Simulation summary

| crystal | system | theory | remark | result |
|---|---|---|---|---|
| first intermediate in the aqueous cleavage of the Si-Si bond of Si(OH)-Si under the dimer of a nine-atom cage cut from Si(100) and capped with H (a cluster model of silicon) by OH⁻ | 3 further explicit waters, etchant at 1 mol/L, associative path; at this point: adduct | B3LYP-D4/C-PCM | - | Si-Si distance (bond to the leaving group) 2.377 Å |
| clean copper (111) surface | diethyl sulfide adsorbed, 0.88 nm² periodic slab model | transition-state theory on optB88-vdW//r2SCAN+rVV10 | not checked against measurements | Arrhenius activation energy of molecular desorption (250 °C) 0.89 eV; log10 of the rate constant of molecular desorption in s⁻¹ (150 °C) 6.0; log10 of the rate constant of molecular desorption in s⁻¹ (250 °C) 8.0; log10 of the rate constant of molecular desorption in s⁻¹ (350 °C) 9.4; log10 of the rate constant of molecular desorption in s⁻¹ (450 °C) 10.3 |
| InGaZnO4 (amorphous, quench rate = 270 K/ps) | O atom (neighbours Ga at 1.83 Å (which has 4 O), Zn at 2.07 Å (4 O), Zn at 2.07 Å (3 O), In at 2.14 Å (6 O); 3.06 Å from the defect) at an O vacancy (charge +2; the missing O was bonded to 1 In, 1 Ga and 1 Zn; nearest metals Zn at 2.1 Å, In at 2.5 Å, Ga at 3.0 Å, Ga at 3.1 Å and Ga at 3.5 Å), 1 eV smearing, energy calibration from the experimental ZnO peak position | LAK with a full core hole on r2SCAN geometries | such values missed their lab check; a learned potential made the glass | onset of the O K-edge absorption (where the cross-section reaches 0.25 Mb) 532.25 eV; centroid of the O K-edge absorption (over 528 to 548 eV) 538.65 eV; peak energy of the O K-edge absorption (1st of 3 peaks) 534.7 eV; peak energy of the O K-edge absorption (2nd of 3 peaks) 538.1 eV; peak energy of the O K-edge absorption (3rd of 3 peaks) 541.0 eV |
| gas-phase dissociative electron attachment e⁻ + InH2(NEtMe) → InH(NEtMe) + H⁻ | - | PBE0-D3(BJ)//ωB97X-D3(BJ) | not checked against measurements | thermochemical threshold energy at 0 K 2.32 eV |
| substitutional Pt at the Si site 0.3 Å below the Ni/Si-terminated NiSi(111) surface | b < a < c setting | BEEF-vdW on rescaled rev-vdW-DF2 geometries | the same calculation in rev-vdW-DF2 missed its lab check on pure metals | substitution energy (Pt taken from solid Pt, Si returned to solid Si) 0.38 eV; segregation energy (from the like site 4.9 Å deep, negative if this site is favored) -0.84 eV |
| hexagonal GaN | interstitial tungsten atom (W_i), M_tot = 1 μ_B at q = +5, M_tot = 0 μ_B at q = +4 | r2SCAN | an unsure charge correction; one charge would lose its carrier to a band; such values missed their lab check | relaxation energy (charge +5, from the geometry of charge +4) 0.63 eV; Huang Rhys factor (charge +5, from the geometry of charge +4) 15; effective phonon energy (charge +5, along the +5/+4 configuration coordinate) 36 meV; relaxation energy (charge +4, from the geometry of charge +5) 0.64 eV; Huang Rhys factor (charge +4, from the geometry of charge +5) 15; effective phonon energy (charge +4, along the +5/+4 configuration coordinate) 37 meV |
| splitting of chemisorbed SiBr3I into adsorbed SiBr2I and a bromine adatom on Si-terminated NbSi2(10-12) | - | RPBE//rev-vdW-DF2 | only an estimate, as no saddle converged; the reactant is unbound in this method, so this means little | activation barrier from the adsorbed reactant 0.50 eV |
| ferroelectric orthorhombic (Pca2_1) Hf0.75Zr0.25O2 with 1.56% uncompensated oxygen vacancies (per O site) | stress-free boundary conditions, one quasirandom Hf24Zr8O63 simulation cell, whole-cell polarization switching that swaps polar and spacer layers | PBEsol | not checked against measurements | energy of the reversed state relative to the start, with the dopants left in place 7.5 meV per formula unit; spontaneous polarization (half the charge switched along c) 54.8 μC/cm² |
| an isolated pair of neutral Ar and Cd atoms | lowest electronic state found, spin-unrestricted | scalar-relativistic LDA | unlike r2SCAN's | net number of unpaired spins (0.4 Å apart) 2 |
| [CrO(O2)2(H2O)](aq) | roughly pentagonal pyramidal, singlet, ligand bound by 4 O; ligand, in any protonation state: peroxide | ωB97M-V/SMD//B3LYP-D4 with no outer waters | - | HOMO energy -9.949 eV; LUMO energy (may be a diffuse state) -1.231 eV; continuum solvation energy -85.9 kJ/mol; dipole moment 8.19 D |
| clean (110)-oriented NiAl surface | C atom (bonded to N and 3 C) of intact adsorbed tBuNH2, at a coverage of 1.08/nm² | r2SCAN on r2SCAN+rVV10 geometries | - | Bader charge of C (ground state) 0.35 e |
| 4H-SiC | magnesium substituting for silicon next to an interstitial hydrogen atom (Mg_Si–H_i), 4H polytype, charge 0, spin 1/2, on the quasi-cubic site of Si, about C1 symmetry, nucleus: H with 1 C at 1.08 Å and 1 Mg at 1.75 Å, part of the defect, 3.04 Å from the atom with the most spin | DD-PBE0 on HSE06 geometries | - | isotropic ¹H hyperfine coupling a -0.16 MHz; axial ¹H hyperfine coupling b (A∥ = a + 2b) 1.41 MHz; net spin on the atom (in its Voronoi cell) 0.004 electrons |
| clean (100)-oriented MgO surface | C atom (bonded to 3 H and In; one of 3 alike) of intact adsorbed InMe3, at a coverage of 0.71/nm² | HSE06 ΔSCF on r2SCAN+rVV10 geometries | its lab check passed, but had no case like this | core-level C 1s binding energy (from the vacuum level of the adsorbate-free surface, calibrated to one measured line) 288.00 eV |
| amorphous ternary oxide containing indium and zinc in a mole ratio of 1 to 3 | O atom (neighbours Zn at 1.95 Å (which has 4 O), Zn at 2.12 Å (4 O), In at 2.13 Å (5 O), In at 2.15 Å (5 O)), undefected host, quenched structure no. 3 | r2SCAN | not checked against measurements; a learned potential made the glass | initial-state O 1s binding-energy shift (relative to its element's mean in the defect-free film) -0.02 eV |
| regular Hf-O bond near the a-HfO2/a-In3GaZn2O8 interface | 1.7 Å into the amorphous HfO2 from interface 1, total charge 0, reaction: among the atoms of Hf-O + H2, a step that breaks Zn-O and H-H and forms In-H, Zn-O and O-H | r2SCAN + transition-state theory with a kT/h prefactor | one path at one site in one model; a more direct path may be much lower; not checked against measurements | log10 of the zero-point-corrected forward rate per second (at 125 °C) 8.8; log10 of the zero-point-corrected forward rate per second (at 400 °C) 10.7; log10 of the zero-point-corrected reverse rate per second (at 125 °C) 8.1; log10 of the zero-point-corrected reverse rate per second (at 400 °C) 10.3 |
| diamond cubic Si | interstitial hydrogen atom next to an interstitial oxygen atom (H_i–O_i), charge 0, spin 1/2, about Cs symmetry, nucleus: Si with 4 Si at 2.35 to 2.36 Å, 5.68 Å from the atom with the most spin, mean of 2 alike | PBEsol on HSE06 geometries | this charge is never the stable one; probably depends on the cell's size; the isotropic part lacks core polarization | isotropic ²⁹Si hyperfine coupling a -32.0 MHz; axial ²⁹Si hyperfine coupling b (A∥ = a + 2b) -1.07 MHz |